First-principles data

compound; symmetry; system; theory; result
KCr2As2; I4/mmm; -; GGA-PBE; "ρ 4.212 g/cm³; avg. NN distance rNN 2.675 Å; length of lattice vector a 4.145 Å; c lattice constant 13.45 Å; average distance from the Cr site to its 8 nearest neighbors 2.689 Å"
Ge5C3; P3m1, trigonal; at 4 GPa; r²SCAN; mean atomic volume 15 Å³/atom